DFT results

- TiN(100) (clean surface), reaction [C6H5O]* + MoCl5 → Cl* + [C6H5O]MoCl4 at a full inhibitor layer of phenol (bound by phenol → C6H5O* + ½ H2; 5.6 per nm²), less one molecule per cell,, 1.78 nm² surface unit cell, gas-phase pressure of 10 Pa: transition-state theory on optB88-vdW//r2SCAN+rVV10 (remark: not checked against measurements; each molecule is taken to wait as the bound ion; from a constrained structure, not a true saddle; its electronic state is in doubt; the adsorbed precursor is ionized, so this holds only at about one per cell; the top may be a constrained point on the way into the layer; with estimated vibrations) log10 of the first-order rate constant for reaction of the adsorbed species, in s⁻¹, at 400 °C -4.0